## amorphous Al2O3, reaction Al-O + HBr → Al-Br + H-O of one molecule with one Al-O bond, at one 1.74 Å bond picked as typical, with the attacked Al bonded to 4 O, and the leaving O to 3 Al at angles of 114° and 116° to the bond
PBE0-D3(BJ) on r2SCAN+rVV10 geometries results
remark: a learned potential made the glass
calculated E<sub>g</sub>(Γ) before the molecule arrives: 6.40 eV
calculated supercell band gap at Γ with the unreacted molecule nearby: 6.06 eV

## wurtzite GaN, arsenic replacing gallium (AsGa), neutral, averaged over directions
PBEsol (partly with r2SCAN force constants) + T-matrix and Boltzmann transport results
remark: the same calculation in r2SCAN missed its lab check
κ<sub>L</sub> at 300 K with 1 × 10¹⁷ defects/cm³: 224 W/m-K
lattice thermal conductivity at 300 K for a defect concentration of 1 × 10¹⁸ cm⁻³: 219 W/m-K
κ<sub>L</sub> at 300 K with 1 × 10¹⁹ defects/cm³: 187 W/m-K
lattice contribution to the thermal conductivity at 300 K with 1 × 10²⁰ defects per cm³: 101 W/m-K
lattice thermal conductivity at 300 K for a defect concentration of 1 × 10²¹ cm⁻³: 37.1 W/m-K

## the (113) twin boundary in MnP-type NiSi
r2SCAN meta-GGA results
site-to-nucleus distance of the largest interstitial site: 2.14 Å

## SiO2 on Si0.5Ge0.5(001) strained to Si, Si dangling bond (backed by two Si and one Ge, a centre of the Pb family) with B in place of the Si near the interface, 0.9 Å into the Si0.5Ge0.5 from interface 1
r2SCAN meta-GGA results
remark: one site in one model; the same calculation in HSE06 missed its lab check
(0/-1) charge transition level above the VBM of Si<sub>0.5</sub>Ge<sub>0.5</sub>: 0.37 eV

## gas-phase reaction RhCp(CO)(PF3) → RhCp(CO) + PF3
ωB97M(2)//PBE0-D3(BJ) results
remark: not checked against measurements; a ground state's spin is unsure
bond strength as the dissociation enthalpy at T = 298 K: 246.3 kJ mol⁻¹

## wurtzite-structure AlN with 16.7% of its cation sites occupied by Fe, stress-free, one quasi-random Al40Fe8N48 cell
HSE06 hybrid DFT results
remark: an electronic state is unsure
static dielectric tensor component ε<sub>11</sub> = ε<sub>22</sub> at constant strain (3 ∥ c): 8.56
static dielectric tensor component ε<sub>33</sub> at fixed strain: 10.16

## beta-Si3N4 (space group P63/m), C on N's site next to a vacancy of N, charge -1, spin 1/2, on the N site with 3 Si at a mean 1.73 Å and the N site with 3 Si at a mean 1.74 Å, about Cs symmetry, nucleus: N with 3 Si at 1.72 to 1.75 Å, 1.75 Å from the atom with the most spin, mean of 2 alike
PBEsol on HSE06 geometries results
¹⁴N isotropic hyperfine coupling constant: 12.2 MHz
¹⁴N anisotropic hyperfine constant b (A∥ = a + 2b): 1.75 MHz
¹⁴N NQCC: -2.27 MHz
∫(ρ↑ − ρ↓) dV over the atom's Voronoi cell: 0.036 electrons

## C at the (10-12)[1-210] symmetric tilt grain boundary in hcp Ru, one solute atom per 0.69 nm²
DFT (PBEsol) results
remark: the same calculation in r2SCAN missed its lab check
impurity segregation energy at the preferred site with respect to an interstitial position in bulk Ru (negative = exothermic): -0.83 eV